Simulation summary

## SiH<sub>2</sub>I<sub>2</sub>* dissociation to SiH<sub>2</sub>I* + I* over Si-precovered, Si-terminated tetragonal WSi<sub>2</sub>(112) (14.5 adatoms/nm²), A = 1.24 nm²
rev-vdW-DF2 results
remark: not checked against measurements; the surface itself rearranges; the layer rearranges into a lower form than its reference; an adsorbed state may be short-lived; the search may have missed a lower arrangement of the layer
reaction energy (each species adsorbed separately): -1.28 eV

## step CH<sub>3</sub>OH* → CH<sub>3</sub>O* + H* on TMM-precovered Ru(0001) (2.9 TMM/nm²), 1.02 nm² cell, tmm: trimethylenemethane
RPBE//rev-vdW-DF2 results
remark: not checked against measurements
reaction energy (each species adsorbed separately): 0.54 eV